Computed values

r2SCAN+D4 gives a sheet of BiSbSe3 (+1.5% biaxial strain in its plane) a hole eff. mass (directional harmonic avg.) of 0.996 m_e, an energy relative to the unstrained structure of 3.594 meV per atom and a mean in-plane 2D stress (positive = tensile) of 1.369 N/m.